formula & space group & theory & remark & harmonic mean of the directional hole effective masses [m_0] \\
\hline
Ag$_3$TeS$_3$F & R3m, No. 160 & TASK & - & 0.669 \\
YInHf$_2$O$_7$ & Imma, No. 74 & HISS & doubtful & 1.170 \\
ordered Sn$_{0.625}$Ge$_{0.375}$O & P4mm, No. 99 & DFT-LDA & doubtful: the gap is so narrow that the bands may be inverted & 3.295 \\
As4Se5 & P21/m & r2SCAN+D3(BJ) & - & 0.888 \\